DFT results

| compound | space group | system | theory | remark | result |
|---|---|---|---|---|---|
| TiVO4 | P212121, No. 19 | - | optB88-vdW | doubtful: it includes the strain energy of another functional's geometry | E_form -3.0 eV atom⁻¹ |
| As2OS2 | P1, No. 1 | - | r2SCAN-L | - | electron effective mass m* 0.43 m_0 |
| MnCoO4 | Imma, No. 74 | - | r2SCAN+rVV10 | - | calculated bandgap 0.0 eV |
| NbVMo2 | Fm-3m, No. 225 | (110) slab, 8.8 Å thick layer | hybrid DFT (HSE06) | - | calculated bandgap 0.0 eV |
| CaSc2SiN4 | Cmcm | neutral N vacancy (next to 4 Sc), 48-atom cell, from the pure elements | hybrid DFT (HSE06) | doubtful: it includes the strain energy of another functional's geometry | E_form 4.3 eV |
| TiNb2Mn3 | P4/mmm, No. 123 | - | mBEEF | - | D(E) averaged from about 0.2 eV below to about 0.2 eV above E_F 0.471 states/eV per atom; max. atomic spin moment m_s 0.000 μ_B |
| YIrSn | Pnma, No. 62 | - | DFT (r2SCAN) | - | mean atomic volume 21 Å³/atom |
| Cs4RhO4 | I4/m | (100) surface, 12.9 Å film | DFT (PBEsol) | not the ground state | surface energy 0.3 J/m² |
| YScHf2P4 | P2/m, No. 10 | - | DFT (r2SCAN) | - | lattice constant a 6.531 Å; b 3.777 Å; lattice parameter c 6.590 Å |
| NiCdF6 | R-3, No. 148 | - | DFT (r2SCAN) | - | lattice constant a 4.948 Å; lattice parameter c 13.82 Å |
| MoSn3S4Te4 | Cm | neutral Mo-on-Te antisite (3-fold site), 24-atom cell | hybrid DFT (HSE06) | - | D(E) averaged from about 0.4 eV below to about 0.4 eV above E_F 0.271 states/eV per atom |
| L10 VRh | - | (101) slab, 4.3 Å thick layer | DFT (r2SCAN) | doubtful: the cells may differ in a second way, such as a distortion that only some of them made, so their differences needn't come from the stated change | electron work function 4.7 eV |
| Ba2SbSnP | P21/m, No. 11 | (010) slab, 9.2 Å thick layer | DFT (PBEsol) | - | calculated direct band gap 0.911 eV |
| Sc6SiSe5 | - | film with its surfaces parallel to the (010) planes, ≈12-Å-thick layer, film plane {110} in the underlying cubic frame, outermost Sc exchanged for Al | hybrid DFT (HSE06) | - | D(E) averaged from about 0.2 eV below to about 0.2 eV above E_F 0.264 states/eV per atom |
| Pd3Ni | P63/mmc, No. 194 | - | r2SCAN-L | - | magnetization M 0.5 μB/atom |
| SrPdAuAs2 | P4/nmm, No. 129 | - | DFT (PBEsol) | - | mean atomic volume 20 Å³/atom |
| Pt5Cu3 | R-3m, No. 166 | neutral vacant platinum site (site 2 of 3), simulation box of 32 atoms | AM05 | - | D(E) averaged from about 0.4 eV below to about 0.4 eV above E_F 0.747 states/eV per atom |
| Ni6In2C | Fm-3m | neutral C vacancy, 36-atom cell | DFT-LDA | - | D(E) averaged from about 0.4 eV below to about 0.4 eV above E_F 0.514 states/eV per atom |
| LaYP2 | R-3m, No. 166 | - | DFT (PBEsol) | - | D(E) averaged from about 0.4 eV below to about 0.4 eV above E_F 0.168 states/eV per atom |
| Ca5SbP2 | Fmmm, No. 69 | - | DFT (r2SCAN) | - | lattice constant a 11.21 Å; b 11.21 Å; lattice parameter c 13.77 Å |
| PdGa | P213 | (001) surface, 9.8 Å film | hybrid DFT (HSE06) | doubtful: it includes the strain energy of another functional's geometry | surface energy 1.2 J/m² |
| TaW4MoN6 | P-6m2, No. 187 | neutral vacant nitrogen site (next to 3 Mo and 3 W), simulation box of 48 atoms | r2SCAN+SOC | - | D(E) averaged from about 0.4 eV below to about 0.4 eV above E_F 0.431 states/eV per atom |
| YCu6O8Cl | Fm-3m | - | vdW-DF2 | - | D(E) averaged from about 0.4 eV below to about 0.4 eV above E_F 0.473 states/eV per atom |
| LiCeCu2P2 | P-3m1, No. 164 | (11-20) slab, 4.0 Å thick layer | DFT (r2SCAN) | - | valence band maximum below the vacuum level 3.3 eV |
| GST124 | C2/m, No. 12 | - | rev-vdW-DF2 | - | mean atomic volume 31 Å³/atom |
| Cs2TeCl4Br2 | I4/mmm, No. 139 | (101) slab, 12.2 Å thick layer | GW (G₀W₀@PBEsol) | - | calculated direct band gap 4.683 eV |
| K2YO6I | Fm-3m, No. 225 | (110) slab, 8.7 Å thick layer | hybrid DFT (HSE06) | - | calculated bandgap 3.1 eV |
| MgCdSSe | Pmn21 | (110) surface, 10.8 Å film | TASK | - | valence band maximum below the vacuum level 6.3 eV |
| In2Ga4Te5Se | Cm, No. 8 | - | rev-vdW-DF2 | - | harmonic mean of the directional hole effective masses 0.215 m_0 |
| Janus SnSSe | P3m1 | sheet, 1 layer | r2SCAN+D3(BJ) | - | calculated direct band gap 1.749 eV |
| Mo4S6TeSe | P1, No. 1 | - | PET-OMat-S+D3(BJ) (machine-learned potential) | - | mean atomic volume 19 Å³/atom |
| Pd4Zn2GaSn | P4/mmm | neutral Pd-on-Zn antisite (14-fold site), 32-atom cell | DFT (r2SCAN) | doubtful: the average over energy may be far from the value at the Fermi level itself, and can even change the other way | D(E) averaged from about 0.4 eV below to about 0.4 eV above E_F 0.344 states/eV per atom |